Computed values

rearranged form of amorphous HfO2 with F, then modified (added HF: 1.7 per nm²), recoil ejection of H2O from the surface, surface-normal impulse toward the vacuum on all of H$_2$O, linked to the slab by 1 O–Hf bond, its O located 0.58 Å below the uppermost atom, 1.19 nm² cell at 0 K / r²SCAN (remark: a learned potential made the glass) / O–Hf bond length to the surface before the recoil: 2.24 Å / mean O-H bond length within the group before the kick: 0.98 Å / Σq_Bader of the group before the kick: 0.08 e / q(O) of the kicked atom (Bader partitioning, before recoil): -1.34 e / mean Bader charge on the bonded Hf neighbors before the kick: 2.76 e